Computed values

LDA run on Ga2 S1 Te1 (P3m1, no. 156), 17% unlike-species pairs, P3m1 ordering finished: energy relative to the P-3m1 order with 0% unlike pairs = 0.537 meV/atom
optB86b-vdW run on N1 Pb1 Sc1 Ti1 (P-6m2, no. 187) (remark: doubtful: it includes the strain energy of another functional's geometry) finished: energy relative to the P-3m1 order with 0% unlike pairs = 14.54 meV/atom